Simulation summary

Compound; Space group; Theory; Result
Ge4ScTe2; R-3m; r2SCAN meta-GGA; net magnetic moment 0.00 μB per atom
H3LiO6Sn2; Pmn2_1; HSE06 hybrid DFT; calculated least direct gap 4.52 eV
F3KOSn; Pnma; an optimally tuned hybrid (PBE-based, with a spin-orbit correction); calculated excess of the least direct gap over the band gap, by the optimally tuned hybrid 0.00 eV
CuZnScO3; R3m; r2SCAN meta-GGA; "shear modulus 46 GPa; Young's modulus 126 GPa"
P4S3; Pnma; DD-r2SCANH; excess of the least direct gap over the band gap by DD-r2SCANH 0.05 eV
IrMnTe4; P-3m1; r2SCAN meta-GGA; "largest atomic moment 3.71 μB; magnetisation 0.00 T; size of the spin polarisation at Fermi level 0.00 %; lead of parallel spins over the best other order -11 meV per magnetic atom"
As7Cu23PoS32Zn; Cm; r2SCAN meta-GGA; "Debye mean of the sound speeds 2.92 km/s; highest sound speed in any direction 5.75 km/s; lowest sound speed in any direction 2.39 km/s; acoustic impedance of a polycrystal 23.6 MRayl; least lattice thermal conductivity at 300 K by Cahill's model 0.75 W/(m K)"
ClH2HgN; Pmma; vdW-DF3-opt2; formation energy -0.41 eV per atom